Computed values

According to SevenNet-0 (machine-learned potential), MoReC$_{2}$Se$_{2}$ in P2/m, monoclinic (remark: doubtful: it relaxed to a cell whose proportions differ from the given one's by over 8%) has a lowest zone-centre optic mode frequency (negative when imaginary) of -197.1 cm⁻¹.